{"compound": "monoclinic ZrO2", "space_group": "P21/c", "system": "complex formed by a Ga-for-Zr substitution and a F-for-O substitution, charge -1, spin 1/2, on the O site with 3 Zr at a mean 2.09 Å, about C1 symmetry, nucleus: Zr with 7 O at 2.03 to 2.30 Å, 3.44 Å from the atom with the most spin", "method": "HSE06 hybrid DFT", "remark": "this charge is never the stable one; the isotropic part is numerically unsure by about 3 MHz; the isotropic part lacks core polarization", "smallest-magnitude principal value of the ⁹¹Zr hyperfine tensor [MHz]": 3.93, "intermediate-magnitude principal value of the ⁹¹Zr hyperfine tensor [MHz]": 4.68, "⁹¹Zr hyperfine interaction tensor eigenvalue of greatest magnitude [MHz]": 5.75}